formula	symmetry	case	theory	hole mass (harmonic mean over directions) [m_e]	energy relative to the unstrained cell [meV/atom]	mean in-plane stress, positive in tension [GPa]
CdI2-type MgI2	P-3m1	-2% biaxial strain in the (0001) plane	DFT (LDA)	0.611	5.178	-1.374